Calculated properties

We ran optB88-vdW on hexagonal GePd₂ in P-62m, #189 and found that its ΔH_f is -0.49 eV/atom.